Computed values

Task: estimate the r2SCAN+D4 with independent particles and HSE06's gap, at 589 nm result for TiGe16Si15S48 (P1) (gap: HSE06, wavelength: 589, thickness: 500).
Answer: refractive index at 589 nm, if that lies below the direct gap 2.63 and birefringence at 589 nm, if that lies below the direct gap 0.206

Task: estimate the r2SCAN result for Sr7Al12ZrO24Se2 (Cm).
Answer: bulk modulus 80 GPa

Q: What does r2SCAN give for ReLi5N4 (Pmmn)?
A: The electrons' distance to the next band at their edge is 0.38 eV, the holes' least distance to the next band, among the states near their edge is 0.00 eV, the hole mass in the lightest direction is 1.54 mₑ, the hole mass in the heaviest direction is 5.53 mₑ, the distance from the holes' edge to the other spin's is 0.00 eV and the holes' distance to the next band at their edge is 0.18 eV.

Q: What does r2SCAN give for Mo7Nb3 (P4/mmm)?
A: The net moment is 0.00 μB per atom.

Q: What does r2SCAN+rVV10 give for CaIr2P2 (P3221)?
A: The energy of formation is -1.01 eV per atom.

Q: What does r2SCAN give for a neutral missing O atom in tantalum(IV) oxide (TaO2) (P21/c)?
A: The change of the net moment by a vacancy is 0.00 μB.

Task: estimate the r2SCAN+rVV10 result for MoSn11Pb4Te16 (I4/mmm).
Answer: energy of formation -0.27 eV per atom

Q: What does r2SCAN give for Sc2Si2O7 (P-1)?
A: The density is 3.70 g/cm³, the energy above competing phases is 72 meV/atom and the cohesive energy is 6.76 eV/atom.
Experiment gives Sc2Si2O7 (C2/m) a density of 3.39 g/cm³.

Task: estimate the r2SCAN+rVV10 result for Mg2Na3SbS6 (C2/m).
Answer: energy of formation -1.21 eV per atom

Q: What does HSE06 give for GeTe7S8O32 (P1)?
A: The calculated band gap is 4.23 eV.

Q: What does r2SCAN give for Zr4N3 (C2/m)?
A: The elongation of the equilibrium shape is 1, the flatness of the equilibrium shape is 1.03, the share of the equilibrium shape on its main form of face is 63 %, the mean surface energy of the equilibrium shape is 1.67 J/m², the formation energy of a 5 nm particle is -1.497 eV per atom and the sphericity of the equilibrium shape is 0.83.

Q: What does r2SCAN give for the (102) surface of MoGe2 (Pnma) (remark: on (102), O next to Mo, H to Ge)?
A: The barrier to splitting adsorbed H2O in r2SCAN is 0.64 eV, the barrier to splitting gaseous H2O in r2SCAN is 0.27 eV and the transition-state energy for splitting H2O in r2SCAN is 0.266 eV.

Q: What does the study of adsorption in HSE06 (starting from r2SCAN's structures) give for ilmenite magnesium titanium trioxide(01-12) surface?
A: The adsorption energy of OH by HSE06 is 1.54 eV.

Q: What does r2SCAN give for Al5ZnHf2(031) surface (Pbam)?
A: The surface energy is 1.50 J/m².

Task: estimate the r2SCAN+rVV10 result for PdGa3N20O56(20-1) surface (C2).
Answer: surface energy 0.19 J/m²

Task: estimate the r2SCAN result for Mo12ZrSc7O48 (P1).
Answer: net moment 0.00 μB per atom